Within r2SCAN+rVV10, Co_6/c-TaN(100) (clean surface, distorted cubic substrate) (best structure from the search, no reaction with the substrate) (remark: this method missed its lab check; the slab's magnetism may be an artefact; a soft, vacancy-free slab, unlike the real crystal; the reference is hcp Co, though this method puts fcc lower) is found to have an energy per atom relative to the bulk metal of 1.17 eV.
the Al-terminated RuAl(100) surface with one Al atom at 2.8 Å depth replaced by Ag was studied in r2SCAN+rVV10 on rescaled rev-vdW-DF2 geometries (remark: the same calculation in rev-vdW-DF2 missed its lab check on pure metals), where its substitution energy of Ag for Al relative to bulk Ag and bulk Al equals 3.40 eV and its impurity segregation energy, E(this site) − E(same site type 5.8 Å deep) equals -0.31 eV.
Within r2SCAN, an O atom (bonded to 2 In, 1 Ga and 1 Zn; 3.61 Å from the defect) at interstitial H (charge -1; as a hydroxyl; nearest metals Zn at 2.3 Å, Ga at 2.3 Å, In at 2.6 Å, Ga at 2.7 Å and Ga at 3.2 Å) in amorphous InGaZnO4 (remark: not checked against measurements; a learned potential made the glass; it may ionize in a larger cell; metals trap two of the electrons, and in HSE06 such forms are almost never as stable as charge +1; includes a lasting rearrangement of the glass; without the cell's charged background, about 0.2 eV higher per unit of positive charge; with the core hole its sign may differ) is found to have an initial-state contribution to the O 1s binding energy shift from the average over O atoms in the defect-free film of 0.34 eV and an O 1s binding energy shift without final-state effects, relative to the same atom in the absence of the defect of 0.11 eV.
Within RPBE, fluorite-type PtGa2 (Fm-3m) (remark: not checked against measurements) is found to have an areal ballistic conductance for transport normal to the (001) plane of 0.916 ×10¹⁵ S/m², an areal ballistic conductance for transport normal to the (110) plane of 0.873 ×10¹⁵ S/m², an areal ballistic conductance for transport normal to the (111) plane of 0.913 ×10¹⁵ S/m² and a mean ballistic G/A, averaged over all planes of 0.898 ×10¹⁵ S/m².
an isolated pair of neutral O and Y atoms (lowest electronic state found, spin-unrestricted) was studied in scalar-relativistic r2SCAN, where its ⟨S²⟩(R = 0.15 Å) equals 0.75, its ⟨S²⟩(R = 0.2 Å) equals 0.75, its ⟨S²⟩(R = 0.25 Å) equals 3.75, its ⟨S²⟩(R = 0.3 Å) equals 3.75, its ⟨S²⟩(R = 0.35 Å) equals 3.76 and its ⟨S²⟩(R = 0.4 Å) equals 3.76.
the oxidation of Si(OH)3-SiH3 (a cluster analogue of silicon) at its Si-Si linkage by H2O2 plus NH3 in aqueous media (3 extra waters included explicitly, relative to the preassociated etchant at 1 M, multistep oxidation path) was studied in r2SCAN-D4/SMD//B3LYP-D4 (remark: this method missed its lab check), where its activation free energy at 25 °C (largest rise from the reactants or any earlier minimum) equals 41.0 kJ/mol and its log10(k_Eyring/s⁻¹) per bond at 25 °C with 1 mol/L pre-associated etchant equals 5.6.
SiMe3(OH) adsorbed on Ru(0001), with a full layer of H in fcc hollows (0.99 intact molecules per nm²) was studied in r2SCAN+rVV10, where its adsorbate net charge from Bader analysis equals -0.01 e and its adsorbate-induced work function change equals -0.40 eV.
Within harmonic transition-state theory on RPBE//rev-vdW-DF2, dissociation of adsorbed SiHBr3 into SiHBr2* and Br* on Si-terminated t-WSi2(112) (tetragonal) is found to have a log10(k_rev/s⁻¹) at 300 °C, per site at unit coverages of -4.8 and a log10 of the reaction probability per incident gas molecule at 300 °C of -11.2.
An O atom (neighbours Ga at 1.89 Å (which has 5 O), In at 2.08 Å (6 O), In at 2.12 Å (6 O); 2.73 Å from the defect) at interstitial H (charge -1; as H on metal; nearest metals In at 1.7 Å, In at 2.4 Å, In at 3.1 Å, Zn at 3.3 Å and Zn at 3.6 Å) in amorphous multicomponent oxide with In, Ga and Zn cations in a mole ratio of 4:2:3 was studied in r2SCAN (remark: not checked against measurements; a learned potential made the glass; usually not the lowest form at this charge; without the cell's charged background, about 0.2 eV higher per unit of positive charge; with the core hole its sign may differ), where its initial-state contribution to the O 1s binding energy shift from the average over O atoms in the defect-free film equals -0.15 eV and its O 1s binding energy shift without final-state effects, relative to the same atom in the absence of the defect equals -0.69 eV.
a 4-layer stack of InSe in AbbA CaaC AccA CbbC stacking (stacking order: bottom → top, anions: uppercase) was studied in HSE06 on r2SCAN+rVV10 geometries (remark: not checked against measurements), where its valence band edge E_v relative to the upper vacuum level (at fractional position 0.11 along the line from Γ to K) equals -5.936 eV, its fraction of the VBM probability density in layer 1 from the bottom equals 15 %, its fraction of the VBM probability density in layer 2 from the bottom equals 35 %, its fraction of the VBM probability density in layer 3 from the bottom equals 35 %, its fraction of the VBM probability density in layer 4 from the bottom equals 15 % and its conduction band minimum at Γ relative to the top vacuum level equals -4.416 eV.
the gas-phase dissociative electron attachment e⁻ + nPr → C2H5 + CH2⁻ (parent molecule: propyl radical) was studied in B2GP-PLYP-D3(BJ)//ωB97X-D3(BJ) (remark: not checked against measurements), where its thermochemical onset at 0 K equals 3.56 eV.
Within HSE06-D3(BJ)//r2SCAN+rVV10, the etch step Cl2(g) → Cl (on 1 N) + Cl (on 1 Si), with the surface's N-Si parted (Cl2 breaking its Cl-Cl bond) on bare (10-10) surface of β-Si3N4 (cell area 1.32 nm²) is found to have a theoretical pre-reaction bandgap of the thin slab with surface states of 2.73 eV, a vacuum-referenced highest occupied eigenvalue of the slab prior to the step of -5.69 eV, a slab LUMO energy vs. vacuum before the reaction step of -2.96 eV and a theoretical E_g of the thin slab with adsorbed products, surface states included of 2.92 eV.
Within r2SCAN + T-matrix, tungsten substituting for carbon in beta-SiC (+4 charge state, W relaxes to an interstitial-like position next to the vacated site) (remark: not checked against measurements; the defect's scattering is probably a little low; a weak resonance can come from the cell's size) is found to have a phonon frequency at the scattering resonance of 2.8 THz.
O3 on clean Cu2O(111) (0.81 intact molecules per nm²) was studied in r2SCAN+rVV10 (remark: the gap nearly closes, so it's sensitive to the cell and method; distant slab atoms move, so it may depend on the cell's size; the surface is metastable, as it has a lower form), where its adsorbate net charge from Bader analysis equals -0.97 e and its vacuum-level change caused by the adsorbate equals 0.26 eV.
gaseous CH2OH (name: hydroxymethyl radical) was studied in ωB97M-V//ωB97X-D3(BJ) (remark: the ion is at best metastable), where its C 2p weight in the excess-electron MO of the relaxed anion equals 76 %, its C 2s weight in the excess-electron MO of the relaxed anion equals 11 %, its O 2p weight in the excess-electron MO of the relaxed anion equals 7 %, its added-electron orbital character not attributable to occupied free-atom shells (geometry-optimized anion) equals 5 % and its excess-electron orbital RMS radius (optimised anion) equals 1.5 Å.
Mo(C6H6)2 on Si(100)-(2×1) with each dimer atom capped by a single Cl (0.85 intact molecules per nm²) was studied in r2SCAN+rVV10 (remark: the gap nearly closes, so it's sensitive to the cell and method), where its shortest non-bonded adsorbate H to surface Cl distance equals 2.88 Å and its largest Mo-C bond length change, adsorbed minus free molecule equals 0.012 Å.
Within PBEsol + Kubo-Greenwood, the amorphous phase of CaSi2 (quenched from the liquid, stationary atoms) (remark: the same calculation in r2SCAN missed its lab check on glasses; the true value may be far higher, owing to localization; such Si-rich glasses come out far too low; functionals differ widely on it; a learned potential made the glass) is found to have a residual (temperature-independent) part of the resistivity of 646 μΩ-cm.
the gas-phase reaction SiH2Me2 + NH3 → SiHMe2(NH2) + H2 was studied in transition-state theory on r2SCAN-D4//PBE0-D3(BJ) (remark: not checked against measurements; the barrier from the reactants' complex may be much higher), where its log10(k_obs/s⁻¹) under pseudo-first-order conditions, 100 Pa co-reactant, 200 °C equals -14.3, its log10(k_obs/s⁻¹) under pseudo-first-order conditions, 100 Pa co-reactant, 300 °C equals -11.3 and its log10(k_obs/s⁻¹) under pseudo-first-order conditions, 100 Pa co-reactant, 400 °C equals -9.2.
The initial uptake of HfI4 after the inhibitor acetylacetone (enol) (100 Pa; a full layer wherever it stays) on bare copper(111) versus amorphous SiO2, OH coverage 4.1 nm⁻² (at 10 Pa precursor) was studied in transition-state theory on r2SCAN+rVV10 (no better than guessing on published processes) (remark: this method missed its lab check on sticking probabilities; first steps on ideal surfaces, not a film's selectivity; one patch of a glass that a learned potential made; the reference surface relaxed to a lower form; the slab has a lower form; this approach missed its lab check on selectivity; uptake on Cu(111) is rough), where its log10 of the uptake selectivity for Cu(111) over SiO2 (ratio of rates) at 150 °C equals -3.5, its log10 of the uptake selectivity for Cu(111) over SiO2 (ratio of rates) at 250 °C equals -4.0 and its log10 of the uptake selectivity for Cu(111) over SiO2 (ratio of rates) at 350 °C equals -4.2.
Within transition-state theory on HSE06-D3(BJ)//r2SCAN+rVV10, butylsilane adsorbed on amorphous Al2O3 with 7.2×10¹⁴ OH/cm² (surface cell area 1.11 nm²) (remark: not checked against measurements; includes a surface proton's move; one patch of a glass that a learned potential made; the slab has a lower form) is found to have an Arrhenius activation energy for molecular desorption (250 °C) of 0.79 eV, a log10 of the molecular desorption rate constant in s⁻¹ at 150 °C of 8.2, a log10 of the molecular desorption rate constant in s⁻¹ at 250 °C of 10.0, a log10 of the molecular desorption rate constant in s⁻¹ at 350 °C of 11.2 and a log10 of the molecular desorption rate constant in s⁻¹ at 450 °C of 12.1.
Vacancy-assisted molybdenum migration in hexagonal Ti5Si3 (P63/mcm) (Ti-site substitutional–vacancy pair, vacancy also on the Ti site) was studied in RPBE on r2SCAN geometries (remark: not checked against measurements; a lower path may be missing; activation energies built on it missed their lab check), where its diffusion barrier along [001] equals 2.90 eV, its upper bound on the migration barrier for three-dimensional diffusion equals 3.91 eV and its highest transition-state energy among the impurity hops, referenced to the ground-state impurity–vacancy complex equals 2.65 eV.
Mo(CO)6 on amorphous SiO2 with 4.1 Si-CH3 groups/nm² (0.69 intact molecules per nm²) was studied in r2SCAN+rVV10 (remark: one small patch, and a learned potential made the glass), where its deformation energy of the surface equals 0.01 eV, its adsorbate contribution to the deformation energy equals 0.01 eV, its interaction energy of adsorbate and substrate frozen in their adsorbed geometries equals -0.57 eV and its E_ads,nl (nonlocal dispersion part of the adsorption energy) equals -0.39 eV.
Within harmonic transition-state theory on RPBE//rev-vdW-DF2, Mo(CH2CHCH2)* + H* -> Mo* + CH3CHCH2* on molybdenum(111) (remark: the saddle is only one stage's, and another may be higher; DFT didn't follow the whole path; the saddle is mainly another motion than the bond's breaking) is found to have a base-10 logarithm of the per-site forward rate constant in s⁻¹ at 200 °C and unit coverages of 0.3, a base-10 logarithm of the per-site forward rate constant in s⁻¹ at 300 °C and unit coverages of 2.7, a base-10 logarithm of the per-site forward rate constant in s⁻¹ at 400 °C and unit coverages of 4.3 and a log10(k_rev/s⁻¹) at 300 °C, per site at unit coverages of 9.2.
an oxygen vacancy near the a-Al2O3/β-Ga2O3(-201) interface (layer: amorphous Al2O3, distance from interface 2: 2.6 Å, bonded atoms: 3 Al) was studied in HSE06 (remark: one site in one model; a metastable level; this method missed its lab check), where its defect transition energy (+1/0) measured upward from the top of the β-Ga2O3 valence band equals 3.44 eV, its transition level below conduction band of β-Ga2O3 (+1/0) equals 0.75 eV, its thermodynamic charge-state transition energy (+1/0) measured from the valence band top of amorphous Al2O3 equals 2.73 eV and its thermodynamic transition level (+1/0), energy below the conduction band minimum of amorphous Al2O3 equals 2.71 eV.